DFT results

Compound  Case  Functional  Remark  Result
reaction Mo(Cp)* → Mo* + (Cp)* on Mo(321)  -  harmonic transition-state theory on rev-vdW-DF2  this method missed its lab check on barriers  log10 k_f(200 °C) in s⁻¹ 8.7; log10 k_f(300 °C) in s⁻¹ 9.4; log10 k_f(400 °C) in s⁻¹ 10.0; common logarithm of the rate constant of the back reaction in s⁻¹ per site, at 300 °C and unit coverages 8.2
Co(NO)_ads → Co_ads + NO_ads on Co/Si-terminated CoSi(100)  -  harmonic transition-state theory on r2SCAN+rVV10//rev-vdW-DF2  the same calculation in rev-vdW-DF2 missed its lab check on barriers; the energy of spin polarization is rev-vdW-DF2's; an earlier saddle may be higher; the slab's lower magnetic state isn't used  log10 k_f(200 °C) in s⁻¹ 3.9; log10 k_f(300 °C) in s⁻¹ 5.5; log10 k_f(400 °C) in s⁻¹ 6.6; common logarithm of the rate constant of the back reaction in s⁻¹ per site, at 300 °C and unit coverages 10.8
loss of one O atom from adsorbed CCHC(C)CH(C)O to the Ru(10-11) surface, leaving CCHC(C)CHC* and O*  -  harmonic transition-state theory on r2SCAN+rVV10//rev-vdW-DF2  the same calculation in rev-vdW-DF2 missed its lab check on barriers  log10 k_f(200 °C) in s⁻¹ 10.2; log10 k_f(300 °C) in s⁻¹ 10.7; log10 k_f(400 °C) in s⁻¹ 11.1; common logarithm of the rate constant of the back reaction in s⁻¹ per site, at 300 °C and unit coverages -5.4
the reaction AlCpI* → AlI* + (Cp)* on Al-terminated γ-TiAl(110)  -  harmonic transition-state theory on optB88-vdW//rev-vdW-DF2  the same calculation in rev-vdW-DF2 missed its lab check on barriers  log10 k_f(200 °C) in s⁻¹ 8.6; log10 k_f(300 °C) in s⁻¹ 9.3; log10 k_f(400 °C) in s⁻¹ 9.8; common logarithm of the rate constant of the back reaction in s⁻¹ per site, at 300 °C and unit coverages 10.6
CuO–acac bond cleavage in CuO(acac)*, leaving CuO* and acac*, on Cu(111)  acac: acetylacetonate  harmonic transition-state theory on rev-vdW-DF2  this method missed its lab check on barriers; an earlier saddle may be higher  log10 k_f(200 °C) in s⁻¹ 4.2; log10 k_f(300 °C) in s⁻¹ 5.8; log10 k_f(400 °C) in s⁻¹ 7.0; common logarithm of the rate constant of the back reaction in s⁻¹ per site, at 300 °C and unit coverages 12.6
the reaction CH3O* → HCHO* + H* on Co(0001)  -  harmonic transition-state theory on RPBE//rev-vdW-DF2  -  log10 k_f(200 °C) in s⁻¹ 3.1; log10 k_f(300 °C) in s⁻¹ 4.8; log10 k_f(400 °C) in s⁻¹ 6.0; common logarithm of the rate constant of the back reaction in s⁻¹ per site, at 300 °C and unit coverages 8.7
the reaction Rh(cod)(Cp)* → Rh(cyclo[CH2CH2CHCHCH2CHCHCH])(Cp)* + H* on Rh(111) precovered with 5.1 O per nm²  1.57 nm² cell, cod: 1,5-cyclooctadiene  harmonic transition-state theory on optB88-vdW//rev-vdW-DF2  the same calculation in rev-vdW-DF2 missed its lab check on clean surfaces' barriers; may be too fast, as any rise to the separated fragments isn't counted  log10 k_f(200 °C) in s⁻¹ 8.1; log10 k_f(300 °C) in s⁻¹ 9.1; log10 k_f(400 °C) in s⁻¹ 9.8
on Ir(111), the step SiH2OC(CH3)(CHC(CH3)(O))(a) → acac(a) + SiH2(a)  acac: acetylacetonate  harmonic transition-state theory on optB88-vdW//rev-vdW-DF2  the same calculation in rev-vdW-DF2 missed its lab check on barriers; a pose with a barely broken bond is lower; only an estimate, as no saddle converged; further bonds break past the saddle  log10 k_f(200 °C) in s⁻¹ 11.4; log10 k_f(300 °C) in s⁻¹ 11.7; log10 k_f(400 °C) in s⁻¹ 11.9
*CHCHCHC → *CCHCHC + *H on C54-TiSi2(111) (Si-terminated)  -  harmonic transition-state theory on rev-vdW-DF2  this method missed its lab check on barriers; the surface itself rearranges  log10 k_f(200 °C) in s⁻¹ 3.5; log10 k_f(300 °C) in s⁻¹ 5.3; log10 k_f(400 °C) in s⁻¹ 6.6; common logarithm of the rate constant of the back reaction in s⁻¹ per site, at 300 °C and unit coverages 6.8
dissociation of adsorbed CH3NH into CH2NH* and H* on Si-terminated NiSi2(111)  -  harmonic transition-state theory on optB88-vdW//rev-vdW-DF2  the same calculation in rev-vdW-DF2 missed its lab check on barriers  log10 k_f(200 °C) in s⁻¹ 1.9; log10 k_f(300 °C) in s⁻¹ 3.6; log10 k_f(400 °C) in s⁻¹ 4.8; common logarithm of the rate constant of the back reaction in s⁻¹ per site, at 300 °C and unit coverages 9.2
dissociation of SiCl2OCH(CH2N(CH3)2)(CH3)* into dmap* and SiCl2* on the Ni-terminated δ-Ni2Si(100) surface (axes b < a < c)  dmap: 1-dimethylamino-2-propoxide  harmonic transition-state theory on rev-vdW-DF2  this method missed its lab check on barriers; the barrier may be too low, as DFT didn't follow the whole path  log10 k_f(200 °C) in s⁻¹ 0.5; log10 k_f(300 °C) in s⁻¹ 2.6; log10 k_f(400 °C) in s⁻¹ 4.1; common logarithm of the rate constant of the back reaction in s⁻¹ per site, at 300 °C and unit coverages 6.1
cyclo[CH2CH2CH2CH2CH2]_ads → cyclo[CH2CH2CH2CH2CH]_ads + H_ads at the N/Ti-terminated TiN(100) surface  -  harmonic transition-state theory on optB88-vdW//rev-vdW-DF2  the same calculation in rev-vdW-DF2 missed its lab check on barriers  log10 k_f(200 °C) in s⁻¹ -3.0; log10 k_f(300 °C) in s⁻¹ -0.5; log10 k_f(400 °C) in s⁻¹ 1.3; common logarithm of the rate constant of the back reaction in s⁻¹ per site, at 300 °C and unit coverages 7.3; log10 of the reactive sticking coefficient at 300 °C -11.5
the reaction SiH3SiH2SiH2* → SiH2SiH2* + SiH3* on Si-terminated PtSi(011) (axes b < a < c)  -  harmonic transition-state theory on r2SCAN+rVV10//rev-vdW-DF2  the same calculation in rev-vdW-DF2 missed its lab check on barriers  log10 k_f(200 °C) in s⁻¹ 7.5; log10 k_f(300 °C) in s⁻¹ 8.3; log10 k_f(400 °C) in s⁻¹ 8.9; common logarithm of the rate constant of the back reaction in s⁻¹ per site, at 300 °C and unit coverages -5.3
reaction Cu(dmap)2* → Cu(CH3N(CH3)CH2C(CH3)O)(dmap)* + H* on Al-terminated θ-CuAl2(001) precovered with 5.5 CH3 per nm²  1.83 nm² cell, dmap: 1-dimethylamino-2-propoxide  harmonic transition-state theory on r2SCAN+rVV10//rev-vdW-DF2  the same calculation in rev-vdW-DF2 missed its lab check on clean surfaces' barriers; the surface itself rearranges; the layer rearranges into a higher form than its reference, and a lower one may exist; may be too fast, as any rise to the separated fragments isn't counted  log10 k_f(200 °C) in s⁻¹ -4.7; log10 k_f(300 °C) in s⁻¹ -1.6; log10 k_f(400 °C) in s⁻¹ 0.7; log10(reaction probability per collision from the gas) at 300 °C, site blocking by the layer ignored 0.0
fragmentation of adsorbed CH3CH into CH3 and CH adspecies on Si-terminated t-MoSi2(112)  -  harmonic transition-state theory on RPBE//rev-vdW-DF2  -  log10 k_f(200 °C) in s⁻¹ -5.6; log10 k_f(300 °C) in s⁻¹ -2.3; log10 k_f(400 °C) in s⁻¹ 0.0
reaction Ni(CH2CHCH2)(Cp)* → Ni(cyclo[CCHCHCHCH])(CH2CHCH2)* + H* on Al/Ni-terminated NiAl(110)  -  harmonic transition-state theory on RPBE//rev-vdW-DF2  the reactant is unbound in this method, so this means little  log10 k_f(200 °C) in s⁻¹ -0.6; log10 k_f(300 °C) in s⁻¹ 1.6; log10 k_f(400 °C) in s⁻¹ 3.1
reaction Mo((CH3)3CN)2(HN(CH3)2)(NH)* → Mo((CH3)3CN)2(NH)* + HN(CH3)2* on Mo/N-terminated β-Mo2N(001)  -  harmonic transition-state theory on RPBE//rev-vdW-DF2  -  log10 k_f(200 °C) in s⁻¹ 10.8; log10 k_f(300 °C) in s⁻¹ 11.2; log10 k_f(400 °C) in s⁻¹ 11.5; common logarithm of the rate constant of the back reaction in s⁻¹ per site, at 300 °C and unit coverages 1.7
reaction Ta((CH3)3CN)(N(CH3)2)3* → Ta(N(CH3)2)3* + (CH3)3CN* on Al-terminated Al3Ta(110)  -  harmonic transition-state theory on RPBE//rev-vdW-DF2  the reactant is unbound in this method, so this means little  log10 k_f(200 °C) in s⁻¹ -3.8; log10 k_f(300 °C) in s⁻¹ -0.9; log10 k_f(400 °C) in s⁻¹ 1.1